Calculated properties

| Crystal | Space group | Theory | B0 [GPa] |
|---|---|---|---|
| Mo7Si16AsO48 | P2 | r2SCAN+U | 118 |
| IrCu₃H | Imma, #74 | r2SCAN meta-GGA | 197 |
| LuCoO₃ (lutetium cobaltite) | P6₃cm, #185 | r2SCAN+U | 169 |
| LaSiO₃F | P-62c, #190 | r2SCAN meta-GGA | 113 |
| MnFeMoSb2(PO4)6 | R3 | r2SCAN+U | 69 |
| Al₅GeP₄ | R3m, #160 | r2SCAN meta-GGA | 83 |
| MoIr | Pmma | r2SCAN meta-GGA | 333 |
| Li₃Sb₂(PO₄)₃ | P2₁/c, #14 | r2SCAN meta-GGA | 44 |
| Y2Pt2O7 | Fd-3m | r2SCAN meta-GGA | 212 |
| PaPo2 | P-3m1 | r2SCAN+D4 | 19 |
| Ir2Ga | Pmma | r2SCAN meta-GGA | 281 |
| Na₆LiAl₃Ge₂O₁₂ | P2/m, #10 | r2SCAN meta-GGA | 135 |
| Cu₂CdSiTeSe₃ | Cm, #8 | r2SCAN meta-GGA | 63 |
| Ca₂Mg(CN₂)₃ | R-3c, #167 | r2SCAN+rVV10 | 87 |
| TaNbO₅ | P-1, #2 | r2SCAN+rVV10 | 133 |
| ThSbF | P-6m2, #187 | r2SCAN+rVV10 | 103 |